VHg intermetallic (space group R3̄m) by vdW-DF-cx (remark: not the ground state; doubtful: it includes the strain energy of another functional's geometry) -> formation energy per atom 0.26 eV per atom
Zr₂IrGa₃ intermetallic (space group R3̄m) by r²SCAN -> density 9.658 g/cc, mean nearest-neighbour (NN) spacing 2.733 Å, length of lattice vector a 5.235 Å, length of lattice vector c 12.69 Å, average distance from the Zr site to its 16 nearest neighbors 3.093 Å
Ti₃Sn intermetallic (space group Pm3̄m), (001)-plane biaxial strain: -0.8% by vdW-DF2 -> volume per atom 18.9 A^3/atom
Re₂Nb₂S₇Te (space group Pm) by r²SCAN+rVV10 -> directional harmonic mean hole mass ⟨1/m_h*⟩⁻¹ 1.173 m_e